{"formula": "TaW₄MoAs₆", "sg": "P3m1, no. 156", "xc": "WC", "average DOS within approximately ±0.4 eV of the Fermi level [states/eV per atom]": 0.992}
{"formula": "Y₅Mo₂S₁₂", "sg": "C2/m, no. 12", "xc": "r2SCAN", "average DOS within approximately ±0.4 eV of the Fermi level [states/eV per atom]": 0.317}
{"formula": "FeNi₇B₄", "sg": "Cmm2, no. 35", "xc": "AM05", "average DOS within approximately ±0.4 eV of the Fermi level [states/eV per atom]": 0.707, "spin polarization near the Fermi level [%]": -11.01, "maximum spin magnetic moment on a single atom [μB]": 1.617}
{"formula": "VCrP", "sg": "P-31m", "xc": "mBEEF", "average DOS within approximately ±0.4 eV of the Fermi level [states/eV per atom]": 0.549}
{"formula": "Sr₃Ag₂Zn₂As₄", "sg": "P-3m1, no. 164", "case": "using the Sr₃Ag₂Zn₂P₄ cell parameters", "xc": "PBEsol", "average DOS within approximately ±0.4 eV of the Fermi level [states/eV per atom]": 0.134}
{"formula": "FeS2I", "sg": "C2/m", "case": "+3% biaxial strain in the (001) plane", "xc": "GAM", "average DOS within approximately ±0.4 eV of the Fermi level [states/eV per atom]": 0.997, "maximum spin magnetic moment on a single atom [μB]": 2.070}
{"formula": "Zr₈Co₃Cu", "sg": "C222, no. 21", "case": "ε_biax = +0.5% in the (010) plane", "xc": "PBEsol", "average DOS within approximately ±0.4 eV of the Fermi level [states/eV per atom]": 1.209, "total energy per atom referenced to zero strain [meV per atom]": 0.309, "avg. in-plane stress (+ = tension) [GPa]": 0.494}
{"formula": "simple cubic arsenic", "xc": "PBEsol+D3(BJ)", "average DOS within approximately ±0.4 eV of the Fermi level [states/eV per atom]": 0.301}